Mg2Hg2STe3 (Pm, monoclinic)
functional: HLE16
mean electron effective mass: 0.20 electron masses

CaMgSi2P4 (I-4, tetragonal)
functional: DFT-HSE06
remark: doubtful
mean electron effective mass: 0.29 electron masses

Ba2PbCaSe3S (P1)
functional: DFT-HSE06
mean electron effective mass: 0.45 electron masses

In5P3As2 (C2, monoclinic)
functional: EV93
mean electron effective mass: 0.06 electron masses

BiSb3S6 (P21/m, monoclinic)
functional: DFT-PBEsol
mean electron effective mass: 0.25 electron masses

Mg2Zn3Se5 (magnesium zinc selenide) (I-4m2, tetragonal)
functional: DFT-r2SCAN
mean electron effective mass: 0.16 electron masses

SrSe3 (P-421m)
functional: DFT-PBEsol
mean electron effective mass: 0.45 electron masses

Y2CI2 (P-3m1, trigonal), two-dimensional crystal, 2-layer-thick film
functional: HSE12s+SOC
mean electron effective mass: 0.35 electron masses

Zn4Si3GeO12 (R3)
functional: DFT-PBEsol
mean electron effective mass: 0.30 electron masses

CsKNa2Te2 (cesium potassium sodium telluride) (P-3m1, trigonal)
functional: MS-PBEl
mean electron effective mass: 0.26 electron masses

InAlSe2 (indium aluminum selenide) (C2/c, monoclinic)
functional: BLYP
mean electron effective mass: 0.29 electron masses

Bi2Sb2STe5 (P2/m, monoclinic), two-dimensional crystal, 1L
functional: r2SCAN+D3(BJ)
mean electron effective mass: 0.12 electron masses